HSE06 hybrid DFT run on 4H-SiC (P63mc), Be on Si's site next to Cl on C's site, on the hexagonal site of C and the quasi-cubic site of Si, net spin 0 μB at charge +1 and 1 μB at charge 0, in a metastable form at charge +1 (remark: depends on the cell's size) finished: generalised configuration coordinate offset ΔQ between the +1 and 0 charge states = 1.46 amu^½ Å, maximum atomic displacement between charge states +1 and 0 = 0.25 Å
r2SCAN meta-GGA run on amorphous In-Ga-Zn-O (In:Ga:Zn = 2:1:3), O atom (bonded to 1 In, 1 Ga and 2 Zn; 2.84 Å from the defect) at an O vacancy holding one H (charge +1; as H on metal; the missing O was bonded to 2 In, 1 Ga and 1 Zn; nearest metals Ga at 1.7 Å, In at 2.2 Å, In at 2.5 Å, Zn at 2.5 Å and Ga at 3.2 Å) (remark: such values missed their lab check; a learned potential made the glass; the sign means little, as η is near 1) finished: ¹⁷O C_Q = 2.05 MHz, asymmetry parameter η of the electric field gradient tensor = 0.97
RPBE on r2SCAN geometries run on OsAl (Pm-3m), Ni migration by the vacancy mechanism, on Os's site, paired with a vacancy of Os, rich limits set by the pure elements or spontaneous vacancies, ignoring other compounds (remark: the same calculation in r2SCAN missed its lab check; an upper bound; diffusion in real samples may be far faster) finished: Q with thermal equilibrium vacancies (Os-rich limit) = 3.96 eV, Q with thermal equilibrium vacancies (Al-rich limit) = 3.24 eV
r2SCAN meta-GGA run on zinc-blende GaP (F-43m), Cd on Ga's site next to Si on Ga's site, charge 0, Cs symmetry finished: mean Si–P distance over 4 neighbors of the defect Si atom in a 64-site cell with one k-point = 2.277 Å, net integrated spin magnetization = 0 Bohr magnetons